DFT results

TiNbSb (Pnma) was studied in PBEsol, where its bulk modulus equals 136 GPa.
Within HSE06, Al5PAs3Sb (Imm2) (on the lattice of Ga5PAs3Sb) (remark: doubtful) is found to have a conduction-band effective mass of 0.35 m0.
Within HSE06, NaLiGeTeO<sub>6</sub> (R3) (biaxially strained by -1% in the (0001) plane) is found to have a strain perpendicular to the (0001) plane of 0.499 %.
VHfSe<sub>3</sub>Te (Pm) was studied in rev-vdW-DF2, where its formation energy per atom equals -0.86 eV/atom.